Simulation summary

Compound	Case	Functional	Remark	Result
S atom at a Σ9 [1$\bar{1}$0] asymmetric tilt boundary with (111)/($\bar{1}$$\bar{1}$5) boundary planes in fcc Cu	solute concentration at the boundary of 1 atom/1.00 nm²	RPBE	only its sign in r2SCAN was checked against measurements	Rice-Wang change in the work of separation per solute atom (negative if embrittling) (solute left where the cleavage finds it) -1.25 eV
Cu at a Σ = 19 (116)[1$\bar{1}$0] symmetric tilt GB in body-centred cubic Mo	solute concentration at the boundary of 1 atom/0.61 nm²	RPBE	only its sign in r2SCAN was checked against measurements	Rice-Wang change in the work of separation per solute atom (negative if embrittling) (solute at its most stable site on either fracture surface) -0.56 eV
hcp Ru (10$\bar{1}$1)[1$\bar{2}$10] symmetric tilt grain boundary containing In	solute concentration at the boundary of 1 atom/0.66 nm²	RPBE	only its sign in r2SCAN was checked against measurements	Rice-Wang change in the work of separation per solute atom (negative if embrittling) (solute left where the cleavage finds it) -1.84 eV